DFT results

Task: estimate the vdW-DF2 result for acetic acid adsorbed on Mo(110), with half a layer of O in threefold hollows (2×1) (coverage 0.89 per nm², intact).
Answer: shortest bond length between an O atom of the adsorbate and an Mo atom of the surface 2.28 Å